* non-crystalline In–Ga–Zn oxide with [In]:[Ga]:[Zn] = 1:1:2, Ga atom (bonded to 4 O; 3.40 Å from the defect) at an O vacancy (charge +2; the missing O was bonded to 1 In and 2 Ga; nearest metals In at 2.2 Å, Ga at 3.0 Å, Ga at 3.0 Å, Zn at 3.1 Å and Ga at 3.4 Å): LAK on r2SCAN geometries (remark: such values missed their lab check; a learned potential made the glass) quadrupole coupling C_Q of ⁷¹Ga 6.1 MHz
* gaseous Ni(C8H16N3S2)2 (C8H16N3S2 has SMILES CCN(CC)C([S-])=NC(=S)N(C)C), from the crystal with space group P21/c, 2 formula units per primitive cell: rev-vdW-DF2 dipole moment 0.00 D, mean Ni-S bond length 2.158 Å
* interstitial H atom in the vicinity of the a-HfO2/a-InGa3Zn2O8 interface, within amorphous InGa3Zn2O8, 0.6 Å off interface 2, attached to 1 O in charge state q = +1, to 1 Ga and 1 Hf in charge state q = -1: HSE (remark: one site in one model; one charge is only metastable; this method missed its lab check) transition level above valence band of amorphous InGa3Zn2O8 (+1/0) 5.59 eV, transition level below conduction band of amorphous InGa3Zn2O8 (+1/0) -2.73 eV, transition level above valence band of amorphous HfO2 (+1/0) 5.51 eV, transition level below conduction band of amorphous HfO2 (+1/0) 0.04 eV
* gas-phase dissociation GaMe2(OMe) → GaMe2 + OCH3: B2GP-PLYP-D3(BJ)//ωB97X-D3(BJ) (remark: not checked against measurements) bond dissociation energy at 0 K 4.12 eV
* wurtzite Al0.75Sc0.25N with 4.17% In on the cation sublattice, fully relaxed, single Al34Sc12In2N48 SQS, single domain: GGA-PBEsol (remark: not checked against measurements) piezoelectric constant e33 2.21 C/m², piezoelectric constant e31 -0.72 C/m², piezoelectric constant e15 -0.30 C/m², piezoelectric constant e31,f of a clamped film -1.92 C/m²
* the reaction AlBr2* → AlBr* + Br* on Mo(111): optB88-vdW//rev-vdW-DF2 (remark: the same calculation in rev-vdW-DF2 missed its lab check) activation barrier from the adsorbed reactant 0.05 eV
* aqueous-phase reaction between Si(OH)3(CH3) and HF forming SiF(OH)2(CH3) and H2O, undissociated solutes at 1 mol L⁻¹ in pure water, no explicit solvent molecules: LC-ωPBE-D3(BJ)/SMD//B3LYP-D4 (remark: checked against only a few measurements; the continuum hydrates HF too weakly) Gibbs energy of reaction at 25 °C -38.6 kJ/mol
* amorphous Al2O3 with 7.2 OH per nm², reaction O-H* + Ru(cymene)(chd) → O-Ru(chd)(cymene·H)* (Ru(cymene)(chd) = (1,3-cyclohexadiene)(p-cymene)ruthenium), 1.11 nm² cell, gas at 10 Pa: transition-state theory on rev-vdW-DF2//r2SCAN+rVV10 (remark: this method missed its lab check on sticking probabilities; a lower path may exist; an approximate top, which may be no true saddle; crowded by its periodic images; includes a surface proton's move; one patch of a glass that a learned potential made; the product can fall back, so it assumes a further step that takes 1 s; the slab has a lower form) log10 of the net rate per site in s⁻¹, ignoring competing reactions (150 °C) -17.9, log10 of the net rate per site in s⁻¹, ignoring competing reactions (250 °C) -17.5, log10 of the net rate per site in s⁻¹, ignoring competing reactions (350 °C) -17.3, log10 of the net rate per site in s⁻¹, ignoring competing reactions (450 °C) -17.1
* (2×2)-O/Ru(0001) (0.25 ML, hcp hollow), B atom (bonded to 3 F, and to O of the surface) of intact adsorbed BF3, surface concentration Γ = 0.99 nm⁻²: RPBE ΔSCF on r2SCAN+rVV10 geometries (remark: its lab check passed, but had no case like this) core-level B 1s binding energy (from the Fermi level, calibrated to one measured line) 193.34 eV
* amorphous InGaZnO4 bearing 6.9 OH groups per square nanometer, O atom (in C2H7InNO; bonded to H and In; accepting an H bond from O, donating an H bond to O) of the adsorbed product of the step O-In(NMe2)2* + H2O → O-In(NMe2)(OH)* + HNMe2 (earlier: In(NMe2)3 monomer binds at O-H and loses NMe2 as HNMe2), surface concentration Γ = 0.86 nm⁻²: PBEsol ΔSCF on r2SCAN+rVV10 geometries (remark: not checked against measurements; one small patch, and a learned potential made the glass; the surface is metastable, as it has a lower form; the product may have lower forms) core-level O 1s binding-energy shift (relative to O bonded to 2 H in gaseous H2O) -3.63 eV
* diamond cubic elemental silicon [Fd-3m], fluorine–carbon complex (F_i–C_Si), charge 0, spin 1/2, about Cs symmetry, nucleus: Si with 1 F at 1.75 Å and 3 Si at 2.33 Å, 3.54 Å from the atom with the most spin: r2SCAN on HSE06 geometries (remark: this charge is never the stable one; probably depends on the cell's size; the isotropic part lacks core polarization) isotropic ²⁹Si hyperfine coupling a -22.0 MHz, axial ²⁹Si hyperfine coupling b (A∥ = a + 2b) -1.12 MHz
* thermal ALD of RuSi on Ru/Si-terminated CsCl-type RuSi(110) from RuCp2, then Si3H8, doses: 10 Pa for 2 s then 100 Pa for 10 s, with 5 s purges: a mean-field microkinetic model on optB88-vdW//rev-vdW-DF2 (worse than guessing on published processes) (remark: this model missed its lab check; growth from the precursor alone may be false; the model has no sink for the precursor's carbon, so any that stays limits growth; no growth of RuSi, with solid C favoured; that may be false, as this functional puts deposition too far uphill; not yet steady) net Ru growth per cycle (300 °C) 0.00 atoms/nm², net Si growth per cycle (300 °C) 0.0075 atoms/nm²